Calculations on the homogeneous gas-phase silylation step WOF4 + Si2Cl6 → WO(SiCl3)F3 + SiCl3F with PW6B95-D3(BJ)//ωB97X-D3(BJ) (remark: not checked against measurements) yield a reaction enthalpy at 298 K of -12.4 kJ/mol.

Calculations on the gas-phase proton-transfer reaction MoCl5 + PH3 → Mo(PH2)Cl4 + HCl with PW6B95-D3(BJ)//ωB97X-D3(BJ) (remark: the same calculation in ωB97M-V missed its lab check on transition metals' reaction enthalpies) yield a reaction enthalpy at 298 K of 12.2 kJ/mol.

Calculations on the homogeneous gas reaction in which InCl3 and GeH4 swap ligands to yield InHCl2 and GeH3Cl with ωB97M-V//ωB97X-D3(BJ) (remark: not checked against measurements) yield a reaction enthalpy at 298 K of 20.5 kJ/mol, a Gibbs energy of reaction at 100 °C and 1 bar of 11.7 kJ/mol, a Gibbs energy of reaction at 200 °C and 1 bar of 8.8 kJ/mol, a Gibbs energy of reaction at 300 °C and 1 bar of 5.8 kJ/mol and a Gibbs energy of reaction at 400 °C and 1 bar of 2.7 kJ/mol.

Calculations on the gas-phase proton-transfer reaction SiClI2CH3 + HI → SiClI3 + CH4 with CCSD(T)//ωB97X-D3(BJ) yield a reaction enthalpy at 298 K of -55.5 kJ/mol.

With PW6B95-D3(BJ)//ωB97X-D3(BJ), we obtain for the gas-phase proton-transfer reaction CoCl2 + CH3OH → Co(CH3O)Cl + HCl (remark: the same calculation in ωB97M-V missed its lab check on transition metals' reaction enthalpies) a reaction enthalpy at 298 K of 59.8 kJ/mol.

Calculations on the gas-phase abstraction Cu(dmap)2 + CH3 → Cu(CH3N(CH3)CHCH(CH3)O)(dmap) + CH4 (dmap: 1-dimethylamino-2-propoxide) with r²SCAN-D4//ωB97X-D3(BJ) (remark: the same calculation in ωB97M-V missed its lab check on transition metals' reaction enthalpies) yield a reaction enthalpy at 298 K of -112.1 kJ/mol.

With CCSD(T)//ωB97X-D3(BJ), we obtain for the homogeneous gas reaction in which TaHCl4 and SiH4 swap ligands to yield TaH2Cl3 and SiH3Cl (remark: not checked against measurements) a reaction enthalpy at 298 K of 60.4 kJ/mol.

Calculations on the gas-phase oxidative addition Pt(CH2CHCH2)2 + CH4 → PtH(CH2CHCH2)2(CH3) with PW6B95-D3(BJ)//ωB97X-D3(BJ) (remark: the same calculation in ωB97M-V missed its lab check on transition metals' reaction enthalpies; a species has a lower, rearranged form) yield a reaction enthalpy at 298 K of 125.6 kJ/mol.

Calculations on the gas-phase oxidative addition Ru(Me-amd)2(CO) + SiH2Cl2 → Ru(Me-amd)2(SiH2Cl)Cl(CO) (Me-amd: N,N'-dimethylacetamidinate) with PBE0-D3(BJ)//ωB97X-D3(BJ) (remark: the same calculation in ωB97M-V missed its lab check on transition metals' reaction enthalpies; a species has a lower, rearranged form; the bond is only partly broken in the product) yield a reaction enthalpy at 298 K of -48.3 kJ/mol.

Calculations on the gas-phase proton-transfer reaction Ga(CH3)2(OH) + H2O → Ga(CH3)(OH)2 + CH4 with ωB97M-V//ωB97X-D3(BJ) yield a reaction enthalpy at 298 K of -74.9 kJ/mol, a Gibbs energy of reaction at 100 °C and 1 bar of -68.7 kJ/mol, a Gibbs energy of reaction at 200 °C and 1 bar of -67.3 kJ/mol, a Gibbs energy of reaction at 300 °C and 1 bar of -65.8 kJ/mol and a Gibbs energy of reaction at 400 °C and 1 bar of -64.4 kJ/mol.

With PW6B95-D3(BJ)//ωB97X-D3(BJ), we obtain for the Al(C2H4)(C2H5)2 + HF abstraction channel of the gas-phase F + Al(C2H5)3 reaction a reaction enthalpy at 298 K of -210.3 kJ/mol.

Calculations on the gas-phase ligand exchange TiCpCl3 + AlH3 → TiHCl3 + AlH2Cp with PW6B95-D3(BJ)//ωB97X-D3(BJ) (remark: not checked against measurements) yield a reaction enthalpy at 298 K of 110.3 kJ/mol.

Calculations on the gas-phase reaction of InF3 with HN(CH3)2 to form In(N(CH3)2)F2 by proton transfer and HF elimination with PW6B95-D3(BJ)//ωB97X-D3(BJ) yield a reaction enthalpy at 298 K of 28.5 kJ/mol.

With r²SCAN-D4//ωB97X-D3(BJ), we obtain for the gas-phase abstraction AlH(CH3)2 + CF3 → Al(CH3)2 + CHF3 a reaction enthalpy at 298 K of -79.5 kJ/mol.

Calculations on the gas-phase proton-transfer reaction MoO2(CH3O)Cl + CH3OH → MoO2(CH3O)2 + HCl with PW6B95-D3(BJ)//ωB97X-D3(BJ) (remark: the same calculation in ωB97M-V missed its lab check on transition metals' reaction enthalpies) yield a reaction enthalpy at 298 K of 17.7 kJ/mol.

With PW6B95-D3(BJ)//ωB97X-D3(BJ), we obtain for the gas-phase insertion reaction of SiF2 with MoI4 giving Mo(SiF2I)I3 (remark: the same calculation in ωB97M-V missed its lab check on transition metals' reaction enthalpies) a reaction enthalpy at 298 K of -116.9 kJ/mol.